Rb4Mg3MnF12 in Im-3m, cubic
functional: HSE06
largest unsigned sphere-projected magnetic moment among manganese sites: 4.28 Bohr magnetons

ordered Cs1.5K0.5O3 in R-3c, rhombohedral
functional: HSE06
largest unsigned sphere-projected magnetic moment among oxygen sites: 0.23 Bohr magnetons

MoP2O7 in Pa-3, cubic
functional: HSE06
largest unsigned sphere-projected magnetic moment among molybdenum sites: 1.12 Bohr magnetons

HfTcCoSn in F-43m, cubic
functional: HSE06
largest unsigned sphere-projected magnetic moment among cobalt sites: 1.45 Bohr magnetons

Ce5Nd3N8 in R-3m, rhombohedral
functional: HSE06
remark: 4f moments left out
largest unsigned sphere-projected magnetic moment among cerium sites: 0.88 Bohr magnetons

Fr4PtO4 in I4/m, tetragonal
functional: HSE06
largest unsigned sphere-projected magnetic moment among platinum sites: 0.69 Bohr magnetons
largest unsigned sphere-projected magnetic moment among oxygen sites: 0.27 Bohr magnetons

thortveitite-type chromium(II) pyrophosphate
functional: HSE06
largest unsigned sphere-projected magnetic moment among chromium sites: 3.13 Bohr magnetons

Ba3IrN3 in P63/m, hexagonal
functional: HSE06
largest unsigned sphere-projected magnetic moment among iridium sites: 0.23 Bohr magnetons
largest unsigned sphere-projected magnetic moment among nitrogen sites: 0.16 Bohr magnetons

Cs2MoCl4F2 in C2/m, monoclinic
functional: HSE06
largest unsigned sphere-projected magnetic moment among molybdenum sites: 1.03 Bohr magnetons

Bi5MnFe4O15 in P1
functional: HSE06
largest unsigned sphere-projected magnetic moment among iron sites: 3.96 Bohr magnetons
largest unsigned sphere-projected magnetic moment among manganese sites: 3.26 Bohr magnetons
largest unsigned sphere-projected magnetic moment among oxygen sites: 0.11 Bohr magnetons

Na2CdNiCl6 in R3, rhombohedral
functional: HSE06
largest unsigned sphere-projected magnetic moment among nickel sites: 1.71 Bohr magnetons

Na4Y3TiS8 in R-3m, rhombohedral
functional: HSE06
largest unsigned sphere-projected magnetic moment among titanium sites: 0.85 Bohr magnetons

AgCd3Hf3F20 in P63/m, hexagonal
functional: HSE06
largest unsigned sphere-projected magnetic moment among silver sites: 0.60 Bohr magnetons

Hf2TiCo2Pd2As4 in Pm, monoclinic
functional: HSE06
largest unsigned sphere-projected magnetic moment among cobalt sites: 1.37 Bohr magnetons
largest unsigned sphere-projected magnetic moment among titanium sites: 0.41 Bohr magnetons
largest unsigned sphere-projected magnetic moment among hafnium sites: 0.12 Bohr magnetons

FeC6O4Cl2·3H2O in C2/c, monoclinic
functional: HSE06
largest unsigned sphere-projected magnetic moment among iron sites: 3.52 Bohr magnetons

Ca2CrO4 in C2, monoclinic
functional: HSE06
largest unsigned sphere-projected magnetic moment among chromium sites: 1.63 Bohr magnetons

In3Zr3TiS8 in R-3m, rhombohedral
functional: HSE06
largest unsigned sphere-projected magnetic moment among titanium sites: 0.78 Bohr magnetons

CoBO3 in P-1, triclinic
functional: HSE06
largest unsigned sphere-projected magnetic moment among cobalt sites: 2.92 Bohr magnetons
largest unsigned sphere-projected magnetic moment among oxygen sites: 0.20 Bohr magnetons

FeRu2(CO)6Cl6·8H2O in P-1, triclinic
functional: HSE06
largest unsigned sphere-projected magnetic moment among iron sites: 3.52 Bohr magnetons

lithium nickel orthosilicate (Li2NiSiO4) in Pc, monoclinic
functional: HSE06
largest unsigned sphere-projected magnetic moment among nickel sites: 1.68 Bohr magnetons

LiMnP3O9 in P212121, orthorhombic
functional: HSE06
largest unsigned sphere-projected magnetic moment among manganese sites: 4.28 Bohr magnetons

C12H28Cl2CuN4O2 in P-1, triclinic
functional: HSE06
largest unsigned sphere-projected magnetic moment among copper sites: 0.68 Bohr magnetons

CaYIrO6 in P-31c, trigonal
functional: HSE06
largest unsigned sphere-projected magnetic moment among iridium sites: 0.80 Bohr magnetons
largest unsigned sphere-projected magnetic moment among oxygen sites: 0.12 Bohr magnetons

CoRhTeO6 in P-31c, trigonal
functional: HSE06
largest unsigned sphere-projected magnetic moment among cobalt sites: 2.67 Bohr magnetons
largest unsigned sphere-projected magnetic moment among rhodium sites: 0.57 Bohr magnetons

NaNbF5 in C2/c, monoclinic
functional: HSE06
largest unsigned sphere-projected magnetic moment among niobium sites: 0.46 Bohr magnetons

CsZnMoF6 in Imma, orthorhombic
functional: HSE06
largest unsigned sphere-projected magnetic moment among molybdenum sites: 1.73 Bohr magnetons

Y3GeO7 in C2221, orthorhombic
functional: HSE06
largest unsigned sphere-projected magnetic moment among oxygen sites: 0.44 Bohr magnetons

Ba3FeGe5O14 in C2, monoclinic
functional: HSE06
largest unsigned sphere-projected magnetic moment among iron sites: 3.51 Bohr magnetons

Mg14ZnCoO16 in Pmmm, orthorhombic
functional: HSE06
largest unsigned sphere-projected magnetic moment among cobalt sites: 2.60 Bohr magnetons

Tl2InPaSe4 in P2/m, monoclinic
functional: HSE06
largest unsigned sphere-projected magnetic moment among protactinium sites: 0.96 Bohr magnetons

Li2CuNiO4 in C2/c, monoclinic
functional: HSE06
largest unsigned sphere-projected magnetic moment among nickel sites: 0.91 Bohr magnetons

RbNiIrCl6 in P312, trigonal
functional: HSE06
largest unsigned sphere-projected magnetic moment among nickel sites: 1.69 Bohr magnetons